1. single Cl atom adsorbed on Ta(110): DFT (PBEsol) (remark: the same calculation in r2SCAN+rVV10 missed its lab check on barriers) lowest-barrier direction's hop activation energy 0.370 eV